[B3LYP-D4/C-PCM] first intermediate in the aqueous cleavage of the Ge-O bond of Ge(OGeH3)(OH)2-OGeH3 (a cluster model of GeO2) by HF with H3O⁺, 3 further explicit waters, etchant at 1 mol/L, its parts already together, associative path; at this point: adduct: Ge–O_LG distance (LG: leaving group) = 1.782 angstrom, Ge–F distance to the incoming group = 1.857 angstrom, bond angle between the newly attached and departing groups = 92 deg